Calculated properties

We ran r2SCAN meta-GGA on Er2OsAl3 [P63/mmc] and found that its bulk elastic modulus is 118 GPa.
We ran r2SCAN meta-GGA on monoclinic BiScO₃ and found that its bulk elastic modulus is 98 GPa.
When Ge8Te7Se [R3m] is calculated with r2SCAN+rVV10, the bulk elastic modulus is 37 GPa.
We ran r2SCAN meta-GGA on rock-salt LaO [Fm-3m] and found that its bulk elastic modulus is 135 GPa.
We ran r2SCAN meta-GGA on Zr₂CdIn₃ [Cmmm] and found that its bulk elastic modulus is 92 GPa.
When FeZn [P4/mmm] is calculated with r2SCAN meta-GGA, the bulk elastic modulus is 139 GPa.
We ran r2SCAN meta-GGA on chalcopyrite CdSiAs2 [I-42d] and found that its bulk elastic modulus is 68 GPa.
When Zn₂GaO₂N [Cmc2₁] is calculated with r2SCAN+rVV10, the bulk elastic modulus is 164 GPa.